DFT results

| crystal | space group | system | functional | workfunction [eV] |
|---|---|---|---|---|
| SnTe3 (10-14) surface | R-3m, rhombohedral | - | r2SCAN meta-GGA | 4.51 |
| AgLaSb2 (1 0 3) surface | P4/nmm, tetragonal | - | r²SCAN+rVV10 | 4.04 |
| HfN5Ti4 (01-12) surface | R-3m, rhombohedral | - | r2SCAN meta-GGA | 3.01 |
| Cu2InNi (0 1 0) surface | Cmcm, orthorhombic | non-spin-polarized | r2SCAN meta-GGA | 4.46 |
| GaInRh2 (3 3 1) surface | Fm-3m, cubic | - | r2SCAN meta-GGA | 4.62 |
| Ga6LaPd (1 0 1) surface | P4/mmm, tetragonal | - | r2SCAN meta-GGA | 3.65 |
| AlFe7 (1 0 0) surface | I4/mmm, tetragonal | - | r2SCAN meta-GGA | 4.77 |
| Al2Ru3Ti6Zn (1 0 1) surface | I4/mmm, tetragonal | - | r2SCAN meta-GGA | 3.99 |
| Pb2Zr (2 1 1) surface | I4/mcm, tetragonal | - | r2SCAN meta-GGA | 3.75 |
| Ca2Ga2Ir5 (10-17) surface | R-3m, rhombohedral | - | r2SCAN meta-GGA | 3.91 |
| Y3Pd5 | Cmcm | (110) surface | r2SCAN meta-GGA | 3.67 |
| PdPr2Sn6 (1 0 1) surface | Cmmm, orthorhombic | - | r2SCAN meta-GGA | 3.87 |
| B6Hf2Lu (11-23) surface | R-3m, rhombohedral | - | r2SCAN meta-GGA | 3.98 |
| C3MoV2 (1 3 1) surface | C2/m, monoclinic | - | r2SCAN meta-GGA | 4.27 |
| Sc3Ti3N5 | Pmmm | (103) surface | r2SCAN meta-GGA | 2.81 |
| NiS8Ti4 (1 0 0) surface | F-43m, cubic | non-spin-polarized | r2SCAN meta-GGA | 5.29 |
| InMgRh (1 1 0) surface | F-43m, cubic | - | DFT (PBEsol) | 4.03 |
| SSeTi3 (0 0 1) surface | P4/nmm, tetragonal | - | r²SCAN+D4 | 4.26 |
| Ni6RhZr2 (0 0 1) surface | C2/m, monoclinic | - | r2SCAN meta-GGA | 4.88 |
| Cu3Sn (30-31) surface | P63/mmc, hexagonal | - | r2SCAN meta-GGA | 4.55 |
| Ga4Ge2KPt (10-14) surface | R-3m, rhombohedral | - | r²SCAN+rVV10 | 3.91 |
| Hf2LiS4 (1 1 1) surface | Fd-3m, cubic | - | r²SCAN+rVV10 | 3.27 |
| Ti5Ge4 | Pnma | (010) surface | DFT (PBEsol) | 4.94 |
| orthorhombic CaO3V (1 2 1) surface | - | - | r2SCAN meta-GGA | 4.19 |
| FeSn4 | P4/mmm | (100) surface | r2SCAN meta-GGA | 4.38 |
| MgIn2 | I4/mmm | (105) surface | r²SCAN+rVV10 | 4.03 |
| B2LaRh2 (1 0 5) surface | I4/mmm, tetragonal | - | DFT (PBEsol) | 3.19 |
| Sr2RhH6 | Fm-3m | (331) surface | r2SCAN meta-GGA | 2.23 |
| Rb3S12Sc8 (1 0 1) surface | C2/m, monoclinic | - | r2SCAN meta-GGA | 2.75 |
| CuNi3Te4 | C2/m | (112) surface, no spin | r²SCAN+rVV10 | 4.74 |
| Fe4MnSi3 (2 1 1) surface | Im-3m, cubic | - | r2SCAN meta-GGA | 4.52 |
| Ge3Pd5 (3 1 -3) surface | C2/c, monoclinic | - | r2SCAN meta-GGA | 4.79 |